Calculated properties

- an extra In atom in amorphous Al3O3N, mean over cells' lowest sites: HSE06 on r2SCAN geometries (remark: not checked against measurements; a learned potential made the glass; charge or spin leaves the guest in some cells; an electronic state is unsure) (+/0) donor level above the valence band 4.39 eV
- 4H-silicon carbide, In_Si defect, substitutional site 2b, coordination number 4 with C ligands, mean bond length at the site 1.89 Å: HSE06 hybrid DFT (remark: may be too deep; may be too shallow; a lower state may be missing; the host's gap may be too narrow; not checked against measurements) (0/−) acceptor level above the valence band 0.45 eV, (0/−) acceptor level below the conduction band 2.69 eV